Computed values

Within rVV10, neutral O at an interstitial site in Hf4ZrSe6Te4 (P3m1) (45-atom simulation cell) is found to have a DOS within ~0.4 eV of EF of 0.251 states/eV per atom.
Within DFT-PBEsol, CaYRh2 (P4/mmm) is found to have a Debye temperature (elastic) of 284.6 K.
Within TM, neutral Cr on the Sb site in CrPt6Sb (P4/mmm) (32-atom simulation cell) is found to have a DOS within ~0.4 eV of EF of 0.949 states/eV per atom, a spin polarisation near the Fermi level of 47.93 %, a total spin moment ms of the cell of 16.22 Bohr magnetons and a largest local spin magnetic moment μ_spin of 3.054 Bohr magnetons.
A neutral P vacancy defect (site 6 of 6) in InGaAl4P6 (P3m1) (36 atoms per supercell, pure elements as reference) was studied in hybrid DFT (HSE06) (remark: doubtful: it includes the strain energy of another functional's geometry), where its E_form equals 4.37 eV.
Within DFT-PBEsol, a (110) film of Ni3InAl2 (about 8 Å thick (on the ordered crystal's own axes), with Mg for the outermost Al) is found to have a calculated bandgap energy of 0.00 eV.
PtAg3 (I4/mmm) was studied in r2SCAN+D3(BJ)-ATM, where its DOS within ~0.4 eV of EF equals 0.262 states/eV per atom.
Within hybrid DFT (HSE06), Sb4Te4SeS3 (P1) (remark: doubtful: this method may have relaxed the cell to another structure than the given one) is found to have a volume per atom of 32.0 Å3/atom.
CaIn2Ir4Sn4 (I-42m) was studied in DFT-PBEsol, where its elastic stiffness c33 equals 242.5 GPa, its elastic stiffness c44 equals 80.35 GPa, its VRH Poisson's ratio equals 0.273, its vL (polycrystal) equals 4.561 km/s, its transverse sound velocity vt of the polycrystalline aggregate equals 2.550 km/s and its Debye temperature (elastic) equals 305.3 K.